Calculated properties

With r2SCAN, we obtain for Ba3Dy4O9 (P3) an enthalpy of formation of -3.49 eV per atom.

With PBE, we obtain for tetragonal tungsten oxytrichloride (P4₂nm) an enthalpy of formation of -1.29 eV per atom. As measured, WOCl3 (phase not stated) has a formation enthalpy of -694.1 kJ/mol, or -1.439 eV/atom (single crystal).

With r2SCAN+rVV10, we obtain for NaBiO2 (Pm) an enthalpy of formation of -1.45 eV per atom.

Calculations on orthorhombic dicalcium cuprate (Immm) with r2SCAN+rVV10 yield an enthalpy of formation of -2.47 eV per atom.

With r2SCAN, we obtain for rhombohedral Cr₄Mn₂SeS₇ (R3m) an enthalpy of formation of -1.08 eV per atom.

With r2SCAN+rVV10, we obtain for hexagonal boron triiodide (P6₃/m) an enthalpy of formation of -0.07 eV per atom. As measured, BI3 (P63/m) has a formation enthalpy of -37 kJ/mol.

Calculations on monoclinic lutetium borate (Cm) with PBE yield an enthalpy of formation of -2.97 eV per atom.

With r2SCAN, we obtain for monoclinic Ti₂Si₂O₇ (C2/m) (spin-unpolarized) an enthalpy of formation of -3.01 eV per atom.

With r2SCAN+U, we obtain for Cs2AgMnCl6 (I4/mmm) an enthalpy of formation of -1.64 eV per atom.

Calculations on Rb2NaBiCl6 (Fm-3m) with HSEsol yield an enthalpy of formation of -1.67 eV per atom.

Calculations on tetragonal MnThLa₂O (P4/mmm) with r2SCAN yield an enthalpy of formation of -1.11 eV per atom.

With PBE, we obtain for orthorhombic Os₂W (Cmcm) an enthalpy of formation of 0.02 eV per atom.